Calculated properties

Si(100)-2×1 fully covered by H–Si–Si–OH dimers with the same orientation along the row, reaction O-H* + Hf(MeCp)2Me(OMe) → O-Hf(MeCp)2Me* + MeOH (Hf(MeCp)2Me(OMe) = methoxo(methyl)bis(methylcyclopentadienyl)hafnium), 1.18 nm² cell, gas at 10 Pa; transition-state theory on rev-vdW-DF2//r2SCAN+rVV10 (remark: this method missed its lab check on sticking probabilities); Arrhenius activation energy for reaction from the adsorbed state (250 °C) 0.41 eV; base-10 logarithm of the unimolecular rate constant from the adsorbed state in s⁻¹ at 250 °C 7.6; log10 of the backward rate constant (s⁻¹) at 250 °C 6.8; log10 of the reactive uptake coefficient at 250 °C -4.3
pristine TiN(100), reaction [C4H9S]* + Mo(CO)6 → [C4H9S]Mo(CO)5* + CO at a full inhibitor layer of butanethiol (bound by BuSH → C4H9S* + ½ H2; 5.6 per nm²), 1.78 nm² cell, gas at 10 Pa; transition-state theory on rev-vdW-DF2//r2SCAN+rVV10 (remark: not checked against measurements; from a constrained structure, not a true saddle; its electronic state is in doubt; the reference layer relaxed to a lower form; with estimated vibrations); Arrhenius activation energy for reaction from the adsorbed state (250 °C) 5.36 eV; base-10 logarithm of the unimolecular rate constant from the adsorbed state in s⁻¹ at 250 °C -41.0
amorphous Si3N4 with 4.3 NH2 and 4.3 NH per nm², carrying the product of N-H* + CoCp2 → N-Co(C5H5)* + CpH, reaction Co(C5H5)* + H2 → CoH(C5H5)* + H* (with that H on an atom that held the fragment), 1.16 nm² cell, gas at 10 Pa; transition-state theory on optB88-vdW//r2SCAN+rVV10 (remark: not checked against measurements; a bond of the adsorbed molecule is much longer than in the gas; includes a rearrangement of the surface; its edge-sharing tetrahedra may be unusually reactive; one patch of a glass that a learned potential made; the precursor's own reaction is doubtful; the reference surface relaxed to a lower form; the slab has a lower form); Arrhenius activation energy for reaction from the adsorbed state (250 °C) 0.77 eV; base-10 logarithm of the unimolecular rate constant from the adsorbed state in s⁻¹ at 250 °C 5.9; log10(forward TOF / s⁻¹) at 250 °C, without the back reaction -3.0
a-SiO$_2$ with a surface OH coverage of 4.1 per nm², reaction [C7H5O2]* + Ru(tmm)(CO)3 → [C7H5O2]Ru(tmm)(CO)2* + CO (Ru(tmm)(CO)3 = tricarbonyl(trimethylenemethane)ruthenium) at a full inhibitor layer of benzoic acid (bound by PhCOOH + OH* → C7H5O2* + H2O; 3.4 per nm²), less one molecule per cell,, 1.45 nm² cell, gas at 10 Pa; transition-state theory on optB88-vdW//r2SCAN+rVV10 (remark: not checked against measurements; an unconfirmed saddle; one patch of a glass that a learned potential made; the slab has a lower form; with estimated vibrations); Arrhenius activation energy for reaction from the adsorbed state (250 °C) 1.70 eV; base-10 logarithm of the unimolecular rate constant from the adsorbed state in s⁻¹ at 250 °C -2.3; log10 of the backward rate constant (s⁻¹) at 250 °C 8.6; log10 of the reactive uptake coefficient at 250 °C -10.5
clean W(110), reaction Hf(NMe2)4 → C8H23HfN4* + H* (by C-H scission; Hf(NMe2)4 = tetrakis(dimethylamido)hafnium) at a full inhibitor layer of phenol (bound by phenol → C6H5O* + ½ H2; 2.7 per nm²), 1.48 nm² cell, gas at 10 Pa; transition-state theory on rev-vdW-DF2//r2SCAN+rVV10 (remark: not checked against measurements; with estimated vibrations); Arrhenius activation energy for reaction from the adsorbed state (250 °C) 0.68 eV; base-10 logarithm of the unimolecular rate constant from the adsorbed state in s⁻¹ at 250 °C 2.0; log10 of the reactive uptake coefficient at 250 °C -10.0
bare Cu(111), reaction Ru(tmm)(CO)3 → Ru(tmm)(CO)2* + CO* (Ru(tmm)(CO)3 = tricarbonyl(trimethylenemethane)ruthenium) at a full inhibitor layer of p-toluidine (bound by toluidine → C7H8N* + ½ H2; 4.0 per nm²), 1.48 nm² cell, gas at 10 Pa; transition-state theory on r2SCAN+rVV10 (remark: not checked against measurements; a surface atom is drawn up, over an unknown barrier; an unconfirmed saddle; the inhibitors move aside, over an unknown barrier; with estimated vibrations); Arrhenius activation energy for reaction from the adsorbed state (250 °C) 2.04 eV; log10 of the prefactor of the reaction from the adsorbed state in s⁻¹ at 250 °C 12.6; base-10 logarithm of the unimolecular rate constant from the adsorbed state in s⁻¹ at 250 °C -7.0; log10 of the backward rate constant (s⁻¹) at 250 °C 8.1; log10(forward TOF / s⁻¹) at 250 °C, without the back reaction -17.4
bare Mo(110), reaction MoCl5 → MoCl4* + Cl* at a full inhibitor layer of phenylphosphonic acid (bound by PhPO3H2 → PC6H6O3* + ½ H2; 2.0 per nm²), 1.54 nm² cell, gas at 10 Pa; transition-state theory on rev-vdW-DF2//r2SCAN+rVV10 (remark: not checked against measurements; each molecule is taken to wait as the bound ion; from a constrained structure, not a true saddle; the adsorbed precursor is ionized, so this holds only at about one per cell; the inhibitors move aside, over an unknown barrier; with estimated vibrations); Arrhenius activation energy for reaction from the adsorbed state (400 °C) 1.40 eV; base-10 logarithm of the unimolecular rate constant from the adsorbed state in s⁻¹ at 400 °C 1.5
a-HfO$_2$ with a surface OH coverage of 6.7 per nm², reaction C2H3O2* + H2O → AcOH + OH* at a full inhibitor layer of acetic acid (bound by AcOH + OH* → C2H3O2* + H2O; 6.7 per nm²), 1.19 nm² cell, gas at 10 Pa; transition-state theory on optB88-vdW//r2SCAN+rVV10 (remark: r2SCAN+rVV10 missed its lab check on layers' densities and losses; a lower path may exist; an unconfirmed saddle; one patch of a glass that a learned potential made; the top comes before the co-reactant splits; with estimated vibrations); Arrhenius activation energy for reaction from the adsorbed state (250 °C) 1.20 eV; base-10 logarithm of the unimolecular rate constant from the adsorbed state in s⁻¹ at 250 °C 3.1; log10 of the backward rate constant (s⁻¹) at 250 °C 10.4; log10 of the reactive uptake coefficient at 250 °C -8.3